Simulation summary

baddeleyite (zirconium oxide), point defect Zrᵢ, charge -1, spin 1/2, about C1 symmetry, nucleus: Zr with 7 O at 2.14 to 2.31 Å and 1 Zr at 2.67 Å, with the most spin; r2SCAN on HSE06 geometries (remark: not checked against measurements); quadrupolar coupling constant of ⁹¹Zr 28.8 MHz
ordered Hf₀.₅Zr₀.₅O₂ (Pc, no. 7), F_O–Hᵢ center, polar orthorhombic phase, Hf and Zr in alternate (001) planes, charge -1, spin 1/2, on the O site with 1 Hf and 2 Zr at a mean 2.11 Å, about C1 symmetry, nucleus: Zr with 6 O at 2.12 to 2.48 Å, 1 F at 2.15 Å and 1 H at 2.16 Å, with the most spin; HSE06 (remark: not checked against measurements; this charge is never the stable one); quadrupolar coupling constant of ⁹¹Zr 33.1 MHz; EFG asymmetry (Vxx − Vyy)/Vzz 0.65